Within DFT (PBEsol), In2FeRuGa2 (space group Amm2, No. 38) is found to have a calculated density of 9.041 g cm⁻³, a mean nearest-neighbour (NN) spacing of 2.532 angstrom, an average distance from Ru to its 14 nearest neighbors of 2.913 angstrom and an average distance from Fe to its 14 nearest neighbors of 2.917 angstrom.
Within r2SCAN meta-GGA, Zr2Ta3NbN2 (space group P4mm, No. 99) is found to have a calculated density of 11.42 g cm⁻³, a mean nearest-neighbour (NN) spacing of 2.305 angstrom, an average Nb nearest-neighbor distance of 2.803 angstrom and an average Ta nearest-neighbor distance of 2.336 angstrom.
Within DFT (PBEsol), Cu2SnTe2S (space group Cc, No. 9) is found to have a calculated density of 5.948 g cm⁻³, a mean nearest-neighbour (NN) spacing of 2.393 angstrom, an a of 7.108 angstrom, a unit-cell edge length b of 12.43 angstrom, a cell length c of 7.152 angstrom and an angle β between the conventional lattice vectors a and c of 109.5 deg.
Within r2SCAN meta-GGA, La2Y2PtCu3 (space group Pmm2, No. 25) is found to have a calculated density of 7.434 g cm⁻³, a mean nearest-neighbour (NN) spacing of 2.842 angstrom, an a of 3.922 angstrom, a unit-cell edge length b of 4.532 angstrom, a cell length c of 10.57 angstrom and an average distance from Y to its 7 nearest neighbors of 3.033 angstrom.
Al4InP3Sb2 (space group Imm2, No. 44) was studied in r2SCAN meta-GGA, where its calculated density equals 3.741 g cm⁻³, its mean nearest-neighbour (NN) spacing equals 2.438 angstrom, its a equals 4.122 angstrom, its unit-cell edge length b equals 20.66 angstrom, its cell length c equals 5.830 angstrom and its average distance from In to its 4 nearest neighbors equals 2.575 angstrom.
Within r2SCAN meta-GGA, Ba2Au4SiGeS4Se4 (space group P2) is found to have a calculated density of 6.278 g cm⁻³, a mean nearest-neighbour (NN) spacing of 2.402 angstrom, an a of 7.993 angstrom, a unit-cell edge length b of 6.478 angstrom, a cell length c of 8.212 angstrom and an angle β between the conventional lattice vectors a and c of 90.11 deg.
Within r2SCAN meta-GGA, Ti2Si3Ge (space group C2) is found to have a calculated density of 4.840 g cm⁻³, a mean nearest-neighbour (NN) spacing of 2.553 angstrom, an a of 4.842 angstrom, a unit-cell edge length b of 8.338 angstrom, a cell length c of 4.927 angstrom and an angle β between the conventional lattice vectors a and c of 119.4 deg.
Within r2SCAN meta-GGA, VCr3Fe5 (space group Imm2, No. 44) (remark: doubtful) is found to have a calculated density of 7.532 g cm⁻³, a mean nearest-neighbour (NN) spacing of 2.464 angstrom, an a of 2.896 angstrom, a unit-cell edge length b of 8.634 angstrom, a cell length c of 8.573 angstrom and an average distance from Cr to its 8 nearest neighbors of 2.484 angstrom.
Within HSE06 hybrid DFT, CsLi3TaNb3S12 (space group R-3, No. 148) is found to have a calculated density of 4.208 g cm⁻³, a mean nearest-neighbour (NN) spacing of 2.486 angstrom, an a of 13.06 angstrom, a cell length c of 7.999 angstrom, an average distance from Ta to its 6 nearest neighbors of 2.433 angstrom and an average distance from Nb to its 6 nearest neighbors of 2.438 angstrom.
Within r2SCAN meta-GGA, Hf2Zr2CoRuSi4 (space group Cm, No. 8) is found to have a calculated density of 8.342 g cm⁻³, a mean nearest-neighbour (NN) spacing of 2.489 angstrom, an a of 9.960 angstrom, a unit-cell edge length b of 3.905 angstrom, a cell length c of 9.438 angstrom and an angle β between the conventional lattice vectors a and c of 118.3 deg.
Within r2SCAN meta-GGA, Y6AgAuZn4 (space group I4/mmm, No. 139) is found to have a calculated density of 6.666 g cm⁻³, a mean nearest-neighbour (NN) spacing of 3.084 angstrom, an a of 5.059 angstrom, a cell length c of 21.41 angstrom, an average distance from Ag to its 8 nearest neighbors of 3.110 angstrom and an average distance from Au to its 8 nearest neighbors of 3.110 angstrom.
Within r2SCAN meta-GGA, CdIn2SnP4 (space group I-42m) is found to have a calculated density of 4.736 g cm⁻³, a mean nearest-neighbour (NN) spacing of 2.537 angstrom, an a of 5.919 angstrom, a cell length c of 11.70 angstrom and an average distance from P to its 4 nearest neighbors of 2.553 angstrom.
CdHg6SeTe4S2 (space group Cm) was studied in r2SCAN meta-GGA, where its calculated density equals 7.393 g cm⁻³, its mean nearest-neighbour (NN) spacing equals 2.662 angstrom, its a equals 32.01 angstrom, its unit-cell edge length b equals 4.484 angstrom, its cell length c equals 6.285 angstrom and its angle β between the conventional lattice vectors a and c equals 101.2 deg.
Pb4Sn2Mg2Te7S (space group P1, No. 1) was studied in HSE06 hybrid DFT, where its calculated density equals 6.774 g cm⁻³, its mean nearest-neighbour (NN) spacing equals 2.928 angstrom, its a equals 7.738 angstrom, its unit-cell edge length b equals 8.882 angstrom, its cell length c equals 8.917 angstrom and its average distance from Te to its 6 nearest neighbors equals 3.187 angstrom.
In4Al2P2SbAs3 (space group Pm) was studied in r2SCAN meta-GGA, where its calculated density equals 4.796 g cm⁻³, its mean nearest-neighbour (NN) spacing equals 2.519 angstrom, its a equals 7.299 angstrom, its unit-cell edge length b equals 4.217 angstrom, its cell length c equals 10.37 angstrom and its angle β between the conventional lattice vectors a and c equals 90.05 deg.
Within r2SCAN meta-GGA, WCo2Pt (space group Cmcm, No. 63) is found to have a calculated density of 16.31 g cm⁻³, a mean nearest-neighbour (NN) spacing of 2.488 angstrom, an a of 5.405 angstrom, a unit-cell edge length b of 8.949 angstrom, a cell length c of 4.182 angstrom and an average distance from Co to its 12 nearest neighbors of 2.606 angstrom.